Simulation summary

[HISS] an O vacancy with added NH near the interface of amorphous La2O3 on amorphous SiO2, 1.8 Å into the amorphous La2O3 from interface 1 (remark: one site in one model; a metastable level in HSE06; the glass itself may hold the carrier; the same calculation in HSE06 missed its lab check): thermodynamic transition level ε(0/-1) relative to the valence band maximum of amorphous La2O3 = 4.90 eV